Formula; Functional; Result
Pnma YCuS2(001) on Pnma SnSe(100); r2SCAN+rVV10; "work of separation 0.370 J/m²; shortest distance across 2.59 Å; interface dipole 0.150 eV"
P63/mmc PtSn(10-10) on P63/mmc Ru(10-10); r2SCAN+rVV10; "work of separation 3.46 J/m²; shortest distance across 2.72 Å; contact potential -0.343 eV"
R3̄c LaAlO₃(101̄4)/Pnma LaRhO₃(100); r2SCAN+rVV10; "work of separation 3.78 J/m²; shortest distance across 1.91 Å; interface dipole -0.0117 eV"
P3̄m1 Pr₂O₃(0001)/P4₂/mnm MgSb₂O₆(001); r2SCAN+rVV10; "work of separation 1.90 J/m²; shortest distance across 1.94 Å; interface dipole -1.09 eV"